Calculated properties

r2SCAN run on Ti2FeCu3Ga2 [Pn-3m] finished: cell volume per atom = 13.2 Å³ per atom